Simulation summary

Formula & Symmetry & Functional & Result \\
\hline
α-tin & - & HSE06 + SOC & undoped Seebeck coefficient with scattering by density of states (300 K) -62 μV/K; undoped Seebeck coefficient with scattering by density of states (600 K) -53 μV/K; undoped Seebeck coefficient with scattering by density of states (900 K) -50 μV/K \\
ZnIn2Te4 & I-42m & r2SCAN and r2SCAN+rVV10 & static permittivity 11.8 \\